Calculated properties

According to hybrid DFT (HSE06), potassium replacing barium (K_{Ba}) in rhombohedral BaTiO3 (R3m, rhombohedral) (remark: the host's gap is unsure; not checked against measurements) has a transition level ε(+1/−1) measured from the VBM of 0.73 eV and a transition level ε(+1/−1) measured down from the CBM of 3.43 eV.

According to G0W0@r2SCAN + r2SCAN+rVV10 relaxation energies, tantalum replacing germanium (Ta_{Ge}) in Ge4SeS3 (P-1, triclinic) (ordered-alloy cell, site 2i, S coordination number 3, mean interatomic distance to these S atoms 2.44 Å) (remark: spin-orbit coupling matters here, and is left out; less sure for a partly filled d or f shell; a charge may not be stable; not converged with the cell's size; not checked against measurements) has a transition level ε(+3/+2) measured from the VBM of 0.21 eV.

At the hybrid DFT (HSE06) level, a gold interstitial (Au_{i}) in zinc-blende BP (F-43m, cubic) (remark: a lower state may be missing; spin-orbit coupling matters here, and is left out; less sure for a partly filled d or f shell; a charge may not be stable; this method missed its lab check) shows a transition level ε(+1/0) measured from the VBM of 1.45 eV and a transition level ε(+1/0) measured down from the CBM of 0.51 eV.

At the DD-RSH-CAM level, cerium replacing aluminum (Ce_{Al}) in GaAl7N8 (gallium aluminum nitride) (Cm, monoclinic) (atomically ordered alloy, substitution at the 4b Wyckoff site, 4 neighbouring N atoms, average site–N distance 1.89 Å) (remark: less sure for a partly filled d or f shell; not checked against measurements) shows a transition level ε(+1/0) measured from the VBM of 3.22 eV and a transition level ε(+1/0) measured down from the CBM of 2.77 eV.

According to HISS, Ga on As's site in zinc-blende GaAs (F-43m) (net spin 3 μB at charge +1 and 2 μB at charge 0) (remark: the spin is unsure; this method missed its lab check) has a transition level ε(+1/0) measured from the VBM of 0.24 eV and a transition level ε(+1/0) measured down from the CBM of 1.48 eV.

At the dielectric-dependent range-separated hybrid r2SCAN level, one Al adatom on unsupported puckered single-layer GeS (remark: the same atoms are lower as another defect; such values missed their lab check) shows a transition level ε(+1/0) measured from the VBM of 2.01 eV, a transition level ε(+1/0) measured down from the CBM of 1.45 eV, an ε(+1/0) − E_vac of -4.14 eV, a transition level ε(0/−1) measured from the VBM of 2.16 eV, a transition level ε(0/−1) measured down from the CBM of 1.30 eV and an ε(0/-1) − E_vac of -3.98 eV.

According to DD-r2SCAN, S on O's site next to S on O's site in α-quartz SiO2 (P3221) (in its lowest form at each charge) (remark: its two charges lie on unlike sites or axes; not checked against measurements) has a transition level ε(+1/0) measured from the VBM of 3.85 eV, a pressure coefficient of the (+1/0) charge transition level with respect to the valence band edge of 69 meV/GPa and a ∂(E_CBM − ε(+1/0))/∂P of 60 meV/GPa.

According to G0W0@r2SCAN + r2SCAN relaxation energies, rhenium replacing niobium (Re_{Nb}) in B-Nb2O5 (remark: spin-orbit coupling matters here, and is left out; less sure for a partly filled d or f shell; the host's gap is unsure; not converged with the cell's size; not checked against measurements) has a transition level ε(+2/+1) measured from the VBM of 2.55 eV.

According to hybrid DFT (HSE06), a vacant titanium site (Va_{Ti}) in rutile TiO2 (P42/mnm, tetragonal) (net magnetization 0 μB (q = -2), 1 μB (q = -3), metastable geometry for q = -3) (remark: one charge is never the lowest (negative U); an unsure charge correction; depends on the cell's size) has a transition level ε(−2/−3) measured from the VBM of 3.09 eV and a transition level ε(−2/−3) measured down from the CBM of 0.33 eV.

At the r2SCAN with HSE06 band edges level, a zinc interstitial (Zn_{i}) in sinoite (Si2ON2) (remark: a lower state may be missing; the host's gap may be too narrow) shows a transition level ε(+1/0) measured from the VBM of 3.49 eV and a transition level ε(+1/0) measured down from the CBM of 3.13 eV.

At the DFT (r2SCAN) level, a vacancy–arsenic defect pair (Va_{N}–As_{N}) in wurtzite GaN (net magnetization 0 μB (q = +1), 1 μB (q = 0), metastable geometry for q = +1) (remark: this method missed its lab check) shows a transition level ε(+1/0) measured from the VBM of 1.99 eV and a transition level ε(+1/0) measured down from the CBM of 0.38 eV.

According to G0W0@r2SCAN + r2SCAN relaxation energies, platinum replacing aluminum (Pt_{Al}) in ScAl7N8 (scandium aluminum nitride) (Cm, monoclinic) (alloy with ordered site occupancy, 2a crystallographic site with 4 adjacent nitrogen atoms, 1.91 Å away on average) (remark: spin-orbit coupling matters here, and is left out; less sure for a partly filled d or f shell; a charge may not be stable; an unsure finite-size correction; the carriers may be the host's own; the host's gap may be too narrow; not converged with the cell's size; not checked against measurements) has a transition level ε(+3/+2) measured from the VBM of 0.14 eV.